First-principles data

crystal	case	method	remark	energy relative to the rock salt phase [meV per formula unit]
sphalerite-type AlN with Ca and V occupying 25% and 12.5% of the cation sublattice, respectively	stress-free, one quasi-random Al30Ca12V6N48 cell	HSE06 on r2SCAN+rVV10 geometries	not checked against measurements	-185.2